{"formula": "diffusion of subsurface S toward the Cu(100) surface", "case": "1.7 S·nm⁻², most stable 2.15–4.3 Å subsurface site → most stable surface site", "xc": "rev-vdW-DF2 + harmonic transition-state theory", "remark": "not checked against measurements; the saddle leads to a state with a displaced host atom", "log₁₀(k/s⁻¹) at 200 °C": 11.8, "log₁₀(k/s⁻¹) at 300 °C": 12.0, "log₁₀(k/s⁻¹) at 400 °C": 12.1}
{"formula": "InN (space group P63mc) with 2.78% Si occupancy of the In sites (8.9×10²⁰ Si atoms per cm³)", "case": "neutral dopants on a regular lattice, r2SCAN cell of the dopant-free crystal, SOC off", "xc": "r²SCAN", "remark": "not checked against measurements", "Fermi energy measured from the bottom of the conduction band in the dopant-free host with as many added electrons and a uniform neutralizing background [eV]": 1.585}
{"formula": "a-TiSi2O6", "case": "reaction Ti-O + NH3 → Ti-NH2 + H-O of one molecule with one Ti-O bond, once the molecule has reacted with one 1.82 Å bond between the attacked Ti (bonded to 4 O) and the leaving O (bonded to 2 Ti, bond angle 131°), selected for its low transition state", "xc": "r2SCAN+rVV10", "remark": "a learned potential made the glass; other bonds change too", "Bader charge on the attacked Ti atom [e]": 2.26, "partial charge (Bader) on the leaving O [e]": -1.20, "Bader charge on the N atom of the molecule [e]": -1.38, "atoms-in-molecules (AIM) net charge of the transferred hydrogen [e]": 0.62}
{"formula": "wurtzite GaN with Li on 8.33% of the cation sites and P on 8.33% of the cation sites", "case": "stress-free, one quasi-random Ga40Li4P4N48 cell, uniform polarization reversal through the layered hexagonal structure", "xc": "r2SCAN+rVV10", "remark": "this method missed its lab check; real films switch at far lower fields", "intrinsic coercive field from the maximum slope of the switching path, forward [MV/cm]": 35.5, "intrinsic coercive field from the maximum slope of the switching path, backward [MV/cm]": 36.7}
{"formula": "short-circuited Pt(111)/wurtzite Al0.67Sc0.33N(0001)/Pt(111) capacitor", "case": "8 cation planes thick, ordered alloy with zigzag chains of the rarer cation, fcc Pt strained to fit the film, single domain, with In in place of all the outermost cations at its top interface, polarized away from the top interface, planes counted from the interface that the polarization points away from", "xc": "r2SCAN+rVV10", "remark": "not checked against measurements; an interface reacted", "out-of-plane polar cation–anion displacement in cation layer 7 [Å]": 0.49, "out-of-plane polar cation–anion displacement in cation layer 8 [Å]": 0.54}
{"formula": "3C-SiC", "sg": "F-43m", "case": "interstitial H next to interstitial H, 3C polytype, charge 0, Cs symmetry, atom: the defect's H nearest to C, with 1 C and 1 Si as neighbours", "xc": "r²SCAN", "maximum eigenvalue of the atom's 3×3 on-site Hessian block (all other atoms frozen) [eV/Å²]": 37.3, "on-site force constant along the intermediate principal axis (all other atoms fixed) [eV/Å²]": 0.82, "self-force constant along the softest principal axis with the rest of the lattice frozen [eV/Å²]": 0.70, "H − D isotopic difference in harmonic zero-point vibrational energy (ZPVE) [meV]": 70}
{"formula": "reaction SiH2I2* → SiHI2* + H* on Co/Si-terminated CoSi(100) precovered with 1.9 (Cp) per nm²", "case": "surface cell area 1.56 nm²", "xc": "rev-vdW-DF2", "remark": "this method missed its lab check on clean surfaces' barriers", "Ea of the reverse step, with the products adsorbed apart as the reference [eV]": 0.44, "transition-state level on the energy profile, with the gas-phase reactant as zero [eV]": -2.09}
{"formula": "a bilayer of ZrSSe (S-Zr-Se from the bottom) on ZrSSe (Se-Zr-S from the bottom) midway between AcB CbA and AcB AcB stacking", "case": "sites lettered from the bottom, anions in capitals", "xc": "HSE06-D3(BJ) on r2SCAN+rVV10 geometries", "remark": "not checked against measurements; sensitive to the layer spacing, which this method didn't relax", "E_rel (reference: AcB CbA stacking) [meV per unit cell]": 4.12}
{"formula": "Rh in place of one Ti atom 2.8 Å below the Si/Ti-terminated C54-TiSi2(131) surface", "case": "axes a < b < c", "xc": "BEEF-vdW on rescaled rev-vdW-DF2 geometries", "remark": "the same calculation in rev-vdW-DF2 missed its lab check on pure metals", "E_f(Rh_Ti) with respect to solid Rh and Ti [eV]": 0.61, "energy of the impurity at this site relative to the same kind of site 4.6 Å deep (negative means more stable here) [eV]": 0.28}
{"formula": "diffusion of the pair of substitutional Sb and a vacancy on Si sites along the Σ11 (113)[1-10] symmetric tilt grain boundary in fluorite CoSi2", "xc": "r²SCAN", "remark": "not checked against measurements", "segregation energy relative to the same defect in bulk CoSi2 (negative = favourable) [eV]": -2.46}
{"formula": "a-Nb2O5", "case": "one N2 molecule, min.-energy site, 1 cell, d(center–nearest atom) = 2.77 Å in pristine glass, min. contact d(N···Nb) = 2.60 Å", "xc": "PBE0-D3(BJ) on r2SCAN+rVV10 geometries", "remark": "not checked against measurements; a learned potential made the glass", "dissolution energy (referenced to the free gas, negative if favorable) [eV]": -0.36}
{"formula": "polar orthorhombic (Pca21) HfO2 with La on 3.12% of the cation sites and H on 1.56% of the anion sites", "case": "stress-free, one quasi-random Hf31LaO63H cell", "xc": "HSE", "remark": "not checked against measurements", "calculated electronic band gap (counting any defect levels) [eV]": 5.91}